rhombohedral Sc4IrPt2Zn (space group No. 166), Zr dopant on a Sc site (Zr_Sc) (8-fold site), substitution level 1/16 / MACE-MPA-0 (machine-learned potential) / energy of substitution 0.5 eV
trigonal Ge3Si8C (space group No. 156), As dopant on a Si site (As_Si) (site 5 of 8), substitution level 1/32 / DFT (LDA) (remark: doubtful: it includes the strain energy of another functional's geometry) / energy of substitution 0.1 eV
tetragonal Pt2Si (space group No. 139), Ag dopant on a Si site (Ag_Si), substitution level 1/8 / DFT (r2SCAN) (remark: doubtful) / energy of substitution 3.2 eV
TaCoCuAl (space group F-43m), Ir substituting for Co, 1 in 8 / DFT (r2SCAN) / energy of substitution -1.0 eV
CaScAsO (space group Pmma), S substituting for O, 1 in 8 / hybrid DFT (HSE06) (remark: doubtful: it includes the strain energy of another functional's geometry) / energy of substitution 3.4 eV
L12 Ni3Si, Cd dopant on a Ni site (Cd_Ni), substitution level 1/24 / r2SCAN-L (remark: doubtful: it includes the strain energy of another functional's geometry) / energy of substitution 2.2 eV
orthorhombic CuPtBiS3 (space group No. 19), Cl dopant on a S site (Cl_S) (next to 1 Cu and 2 Pt), substitution level 1/24 / DFT (PBEsol) / energy of substitution 0.7 eV
AgCu3Al6 (space group P3m1), Si substituting for Al (site 2 of 6), 1 in 18 / DFT (r2SCAN) / energy of substitution 1.0 eV
rhombohedral RuPt2Al4 (space group No. 166), Co dopant on a Pt site (Co_Pt), substitution level 1/8 / DFT (PBEsol) (remark: doubtful) / energy of substitution 1.7 eV
cubic Pd3In7 (space group No. 229), Mg dopant on a Pd site (Mg_Pd), substitution level 1/12 / hybrid DFT (HSE06) / energy of substitution 2.0 eV
orthorhombic MgSiN2, Rh dopant on a Mg site (Rh_Mg), substitution level 1/8 / hybrid DFT (HSE06) / energy of substitution 4.4 eV
tetragonal ScTi2Ru3 (space group No. 123), Au dopant on a Ru site (Au_Ru) (next to 6 Ru and 8 Ti), substitution level 1/12 / r2SCAN+rVV10 (remark: doubtful) / energy of substitution 0.7 eV
Y2TeSe (space group R3m), P substituting for Se, 1 in 7 / MS-B86bl (remark: doubtful: it includes the strain energy of another functional's geometry) / energy of substitution -0.2 eV
Ba3MgY3Se8 (space group R-3m), Br substituting for Se (6-fold site), 1 in 16 / r2SCAN+SOC (remark: doubtful: it includes the strain energy of another functional's geometry) / energy of substitution 1.3 eV
hexagonal Zr3Ta2Ge3 (space group No. 193), Mn dopant on a Zr site (Mn_Zr), substitution level 1/12 / hybrid DFT (HSE06) / energy of substitution 1.5 eV
monoclinic Ba2LaNbO6 (space group No. 12), Zn dopant on a Nb site (Zn_Nb), substitution level 1/4 / DFT (PBEsol) / energy of substitution 10.2 eV